DFT results

Hf3N4 (Fd-3m, #227) | LDA | hole effective mass (harmonic mean over directions): 0.624 mₑ
rutile TiO2 (P42/mnm) | revTPSS | hole effective mass (harmonic mean over directions): 2.646 mₑ; vs experiment: TiO2 (anatase, I41/amd): hole mass 0.8 m_e
cubic Cs3Sb (Fm-3m, #225) | PBE | hole effective mass (harmonic mean over directions): 0.691 mₑ
ordered Ge0.2Si0.8C (R3m, #160) | GFN1-xTB (tight binding) | hole effective mass (harmonic mean over directions): 1.042 mₑ | VRH shear modulus G: 129.9 GPa | polycrystalline Young's modulus (Hill): 319.3 GPa | elastic stiffness c11: 384.8 GPa | elastic stiffness c12: 120.2 GPa
ordered Al0.25Ga0.75P (P-43m, #215), -1.2% (001) biaxial strain | PBEsol | hole effective mass (harmonic mean over directions): 0.247 mₑ | E(ε) − E(0): 2.684 meV per atom | mean in-plane stress (negative in compression): -1.716 GPa
MoZrLi2O6 (R3, #146) | AM05 (remark: doubtful) | hole effective mass (harmonic mean over directions): 2.857 mₑ
ordered CuGa0.5Al0.5O2 (P2/m, #10), under 7.5 GPa pressure | PBE (remark: doubtful) | hole effective mass (harmonic mean over directions): 1.034 mₑ
cubic AlLaO3 (Pm-3m, #221), +1.5% (111) biaxial strain | PBE+D3(BJ) | hole effective mass (harmonic mean over directions): 0.933 mₑ | E(ε) − E(0): 6.705 meV per atom | mean in-plane stress (negative in compression): 6.562 GPa
Zn6S3SeTe2 (P3m1, #156) | PBE (remark: doubtful: the gap is so narrow that the bands may be inverted) | hole effective mass (harmonic mean over directions): 0.216 mₑ
ordered In0.5Sc0.25Al0.25N (Cm, #8), -1% [100] uniaxial strain | r²SCAN | hole effective mass (harmonic mean over directions): 1.284 mₑ | E(ε) − E(0): 0.826 meV per atom | applied uniaxial stress (σ > 0 for tension): -1.788 GPa
ordered Ta0.5Nb0.5VO5 (Pm, #6) | PBEsol | hole effective mass (harmonic mean over directions): 2.388 mₑ
ordered In0.5Ga0.5S (R3m, #160), +1% (0001) biaxial strain | LDA | hole effective mass (harmonic mean over directions): 0.214 mₑ | E(ε) − E(0): 1.603 meV per atom | mean in-plane stress (negative in compression): 1.110 GPa
ordered PbS0.5Se0.5 (P21/m, #11), -1.2% [001] uniaxial strain | PBE (remark: doubtful) | hole effective mass (harmonic mean over directions): 0.139 mₑ
SnMgS2 (P4/nmm, #129), under 6 GPa pressure | GLLB-SC | hole effective mass (harmonic mean over directions): 0.726 mₑ
AgCsO (I4/mmm, #139) | PBE+D3(BJ) | hole effective mass (harmonic mean over directions): 2.362 mₑ
BN (Fmm2, #42), +2.4% [100] uniaxial strain | LDA | hole effective mass (harmonic mean over directions): 0.911 mₑ | E(ε) − E(0): 12.98 meV per atom | applied uniaxial stress (σ > 0 for tension): 19.40 GPa
RuO4 (C2/c), +0.75% biaxial strain in the (100) plane | r2SCAN+D3(BJ) (remark: doubtful) | hole effective mass (harmonic mean over directions): 4.338 mₑ
ordered W0.5Mo0.5Se2 (P-6m2, #187), +2% (0001) biaxial strain | PBE+D3(BJ) | hole effective mass (harmonic mean over directions): 0.772 mₑ | E(ε) − E(0): 10.50 meV per atom | mean in-plane stress (negative in compression): 4.214 GPa
ordered Mg0.2Zn0.8O (C2/m, #12), -1% (001) biaxial strain | r²SCAN (remark: doubtful) | hole effective mass (harmonic mean over directions): 0.882 mₑ
ordered Hf0.5Ti0.5SiO4 (I-4m2, #119), +1.2% (001) biaxial strain | PBEsol | hole effective mass (harmonic mean over directions): 2.216 mₑ
La2MgGeO6 (P4/mmm, #123) | PBEsol (remark: doubtful) | hole effective mass (harmonic mean over directions): 1.038 mₑ
ordered Sc0.75In0.25N (C2/m, #12) | revTPSS | hole effective mass (harmonic mean over directions): 0.421 mₑ
3C-AlN | RPBE (remark: doubtful) | hole effective mass (harmonic mean over directions): 0.664 mₑ
Bi2ScSbTe6 (R3m, #160) | LDA | hole effective mass (harmonic mean over directions): 0.118 mₑ
SnBaO3 (I4/m, #87) | PBE | hole effective mass (harmonic mean over directions): 4.894 mₑ
CrHg2O4 (C2/c, #15), cell parameters taken from Hg2MoO4 | PBEsol | hole effective mass (harmonic mean over directions): 0.541 mₑ
ordered Mg0.125Zn0.875O (Pm, #6), -1.6% [010] uniaxial strain | LDA | hole effective mass (harmonic mean over directions): 0.555 mₑ
ordered InTe0.25Se0.5S0.25 (Fmm2, #42) | LAK | hole effective mass (harmonic mean over directions): 0.372 mₑ
GaY2N3 (I4/mmm, #139) | PBEsol | hole effective mass (harmonic mean over directions): 0.357 mₑ | VRH shear modulus G: 106.9 GPa | polycrystalline Young's modulus (Hill): 263.4 GPa | elastic stiffness c11: 307.1 GPa | elastic stiffness c12: 62.51 GPa
As2S3 (C2/m) | PBE+D3(BJ) | hole effective mass (harmonic mean over directions): 0.409 mₑ
LaSi2NbO8 (I-4m2, #119), cell parameters taken from YSi2NbO8 | r²SCAN (remark: doubtful) | hole effective mass (harmonic mean over directions): 1.093 mₑ
ZrSiC2 (P63mc, #186) | PBEsol | hole effective mass (harmonic mean over directions): 0.202 mₑ